At the rev-vdW-DF2 level, the reaction Rh(acac)(cod)* → Rh(cyclo[CCH2CH2CHCHCH2CH2CH])(acac)* + H* on Rh(211) precovered with 5.6 Al per nm² (1.78 nm² cell, acac: acetylacetonate, cod: 1,5-cyclooctadiene) (remark: this method missed its lab check on clean surfaces' barriers) shows an apparent activation barrier, referenced to the gas-phase reactant of -2.55 eV.
At the optB88-vdW//rev-vdW-DF2 level, the dissociation of adsorbed HCOOH into adsorbed CHOH and O on (CH<sub>3</sub>)<sub>3</sub>CN-precovered Mo(110) (2.9 (CH<sub>3</sub>)<sub>3</sub>CN per nm²) (slab area 1.75 × 10⁻¹⁴ cm² per cell) (remark: the same calculation in rev-vdW-DF2 missed its lab check on clean surfaces' barriers; any barrier to entering the layer is left out) shows an apparent activation barrier, referenced to the gas-phase reactant of -0.96 eV.